Calculated properties

When melt-quenched amorphous (HfO₂)₀.₅₃(TiO₂)₀.₄₇ is calculated with r2SCAN+rVV10 (remark: a learned potential made the glass), the density is 7.04 g/cm³.

We ran r2SCAN+rVV10 on amorphous Al63Ca37 oxide (remark: a learned potential made the glass) and found that its density is 2.968 g/cm³, its Young's modulus is 94.271 GPa, its mean coordination of the cations is 4.904, its mean bond length is 2.057 Å and its formation energy is -3.277 eV/atom.

When amorphous Ta53W24Si23 oxide is calculated with r2SCAN+rVV10 (remark: a learned potential made the glass), the density is 5.752 g/cm³, the Young's modulus is 66.878 GPa, the mean coordination of the cations is 5.058, the mean bond length is 1.863 Å and the formation energy is -2.767 eV/atom.

When melt-quenched amorphous (TiO₂)₀.₇₆₂(Nb₂O₅)₀.₁₀₅(HfO₂)₀.₁₃₃ is calculated with r2SCAN+rVV10 (remark: a learned potential made the glass), the density is 4.79 g/cm³.

We ran r2SCAN+rVV10 on melt-quenched amorphous Ga₁₁Ge₄₀Se₄₉ (at.%) (remark: a learned potential made the glass) and found that its density is 4.837 g/cm³, its Young's modulus is 35.464 GPa, its mean coordination is 3.147, its mean bond length is 2.494 Å and its formation energy is -0.221 eV/atom.

When melt-quenched amorphous (Ta₂O₅)₀.₉₁(Nb₂O₅)₀.₀₉ is calculated with r2SCAN+rVV10 (remark: a learned potential made the glass), the density is 7.137 g/cm³, the Young's modulus is 93.572 GPa, the mean coordination of the cations is 5.673, the mean bond length is 1.957 Å and the formation energy is -3.006 eV/atom.

When melt-quenched amorphous (SiO₂)₀.₆₈₄(Ta₂O₅)₀.₂₀₄(Y₂O₃)₀.₁₁₂ is calculated with a learned potential, the density is 4.356 g/cm³, the number density is 67.742 atoms/nm³ and the mean coordination of the cations is 4.862.

We ran r2SCAN on a-Fe₆₉Ga₁₉P₁₂ (at.%) (remark: a learned potential made the glass; some cells are partly ordered) and found that its density is 7.39 g/cm³.

We ran r2SCAN+rVV10 on melt-quenched amorphous (Nb₂O₅)₀.₃₄₂(ZnO)₀.₃₄₉(TiO₂)₀.₃₀₉ (remark: a learned potential made the glass) and found that its density is 4.598 g/cm³, its Young's modulus is 88.774 GPa, its mean coordination of the cations is 5.333, its mean bond length is 1.964 Å and its formation energy is -2.734 eV/atom.

We ran r2SCAN+rVV10 on melt-quenched amorphous (ZrO₂)₀.₇₁₈(Y₂O₃)₀.₁₉₉(Ta₂O₅)₀.₀₈₃ (remark: a learned potential made the glass) and found that its density is 5.838 g/cm³, its Young's modulus is 132.929 GPa, its mean coordination of the cations is 6.441, its mean bond length is 2.170 Å and its formation energy is -3.652 eV/atom.

When melt-quenched amorphous Hf₀.₇₃Ba₀.₂₇O₀.₇₀₉N₀.₆₈₁ is calculated with r2SCAN+rVV10 (remark: a learned potential made the glass), the density is 8.202 g/cm³, the Young's modulus is 99.069 GPa, the mean coordination of the cations is 5.692, the mean bond length is 2.332 Å and the formation energy is -2.576 eV/atom.

We ran r2SCAN on a-Co₈₃Nb₁₂Ta₅ (at.%) (remark: a learned potential made the glass; some cells are partly ordered) and found that its density is 9.53 g/cm³.

When amorphous Zn56Ge30Sn14 oxide is calculated with r2SCAN+rVV10 (remark: a learned potential made the glass), the density is 5.39 g/cm³.

When melt-quenched amorphous Sb₅₈Te₁₃Se₂₉ (at.%) is calculated with r2SCAN+rVV10 (remark: a learned potential made the glass), the density is 5.721 g/cm³, the Young's modulus is 22.888 GPa, the mean coordination is 2.767, the mean bond length is 2.794 Å and the formation energy is -0.036 eV/atom.

When amorphous As39S61 is calculated with r2SCAN+rVV10 (remark: a learned potential made the glass), the density is 3.07 g/cm³.

We ran r2SCAN on a-Co₆₉Mo₆B₅P₂₀ (at.%) (remark: a learned potential made the glass) and found that its density is 8.10 g/cm³.

We ran r2SCAN+rVV10 on melt-quenched amorphous (SiO₂)₀.₆₃₅(Al₂O₃)₀.₁₉₈(MgO)₀.₁₆₈ (remark: a learned potential made the glass) and found that its density is 2.609 g/cm³, its Young's modulus is 90.113 GPa, its mean coordination of the cations is 4.197, its mean bond length is 1.743 Å and its formation energy is -3.025 eV/atom.

We ran r2SCAN+rVV10 on amorphous Si37Ge29Te34 (remark: a learned potential made the glass) and found that its density is 4.517 g/cm³, its Young's modulus is 47.499 GPa, its mean coordination is 3.327, its mean bond length is 2.504 Å and its formation energy is 0.111 eV/atom.

When melt-quenched amorphous Si₂₉As₃₉Te₃₂ (at.%) is calculated with r2SCAN+rVV10 (remark: a learned potential made the glass), the density is 4.394 g/cm³, the Young's modulus is 27.755 GPa, the mean coordination is 2.993, the mean bond length is 2.490 Å and the formation energy is 0.051 eV/atom.

We ran r2SCAN+rVV10 on melt-quenched amorphous In₂₀Ge₃₇Se₄₃ (at.%) (remark: a learned potential made the glass) and found that its density is 5.299 g/cm³, its Young's modulus is 39.298 GPa, its mean coordination is 3.363, its mean bond length is 2.592 Å and its formation energy is -0.231 eV/atom.

When melt-quenched amorphous (Ga₂O₃)₀.₃₃₃(SnO₂)₀.₃₀₇(ZnO)₀.₂₄(ZrO₂)₀.₁₂ is calculated with r2SCAN+rVV10 (remark: a learned potential made the glass), the density is 5.658 g/cm³, the Young's modulus is 113.414 GPa, the mean coordination of the cations is 4.987, the mean bond length is 1.981 Å and the formation energy is -2.032 eV/atom.

We ran r2SCAN+rVV10 on melt-quenched amorphous (HfO₂)₀.₆₁(TiO₂)₀.₃₉ (remark: a learned potential made the glass) and found that its density is 7.487 g/cm³, its Young's modulus is 146.082 GPa, its mean coordination of the cations is 6.130, its mean bond length is 2.046 Å and its formation energy is -3.566 eV/atom.

We ran r2SCAN+rVV10 on melt-quenched amorphous (Ga₂O₃)₀.₇₃₉(SiO₂)₀.₂₆₁ (remark: a learned potential made the glass) and found that its density is 4.79 g/cm³.

We ran r2SCAN+rVV10 on amorphous Ge30Se70 (remark: a learned potential made the glass) and found that its density is 4.052 g/cm³, its Young's modulus is 14.061 GPa, its mean coordination is 2.607, its mean bond length is 2.377 Å and its formation energy is -0.183 eV/atom.

When melt-quenched amorphous Ti0.61Ta0.28Nb0.06Ba0.05O2.12 is calculated with r2SCAN+rVV10 (remark: a learned potential made the glass), the density is 5.31 g/cm³.

We ran r2SCAN+rVV10 on melt-quenched amorphous Ag₂₀Si₂₄S₅₆ (at.%) (remark: a learned potential made the glass) and found that its density is 3.47 g/cm³.

We ran r2SCAN+rVV10 on amorphous In40Sn29Ge19Zn12 oxide (remark: a learned potential made the glass) and found that its density is 6.21 g/cm³.

When amorphous B65Si35 oxide is calculated with r2SCAN+rVV10 (remark: a learned potential made the glass), the density is 1.958 g/cm³, the Young's modulus is 31.007 GPa, the mean coordination of the cations is 3.347, the mean bond length is 1.473 Å and the formation energy is -2.693 eV/atom.

We ran r2SCAN+rVV10 on melt-quenched amorphous Al₀.₆₃Si₀.₃₇O₀.₆₇₄N₀.₆₇₄ (remark: a learned potential made the glass) and found that its density is 3.06 g/cm³.

We ran r2SCAN+rVV10 on melt-quenched amorphous Ge₂₈Si₁₀As₁₀Se₅₂ (at.%) (remark: a learned potential made the glass) and found that its density is 4.23 g/cm³.

We ran a learned potential on melt-quenched amorphous (SiO₂)₀.₇₈₈(Y₂O₃)₀.₂₁₂ and found that its density is 3.287 g/cm³, its number density is 71.150 atoms/nm³ and its mean coordination of the cations is 4.872.

When amorphous Ag19Se81 is calculated with r2SCAN+rVV10 (remark: a learned potential made the glass), the density is 5.335 g/cm³, the Young's modulus is 22.309 GPa, the mean coordination is 3.058, the mean bond length is 2.553 Å and the formation energy is 0.068 eV/atom.